With ωB97M(2)//PBE0-D3(BJ), we obtain for the gas-phase reaction Sc(OtBu)3 → Sc(OH)(OtBu)2 + Me2C=CH2 (remark: not checked against measurements) a ΔrH(298 K) of 72.0 kJ mol⁻¹.
With r2SCAN, we obtain for a Ga DB backed by three N atoms near the GaN(0001)/HfO$_2$ interface (interface 1 (HfO$_2$ on Ga-polar GaN(0001)), 0.7 Å into the GaN) (remark: one site in one model; the same calculation in HSE06 failed its lab check on Si and SiC) a U_eff (q = 0) of 0.50 eV.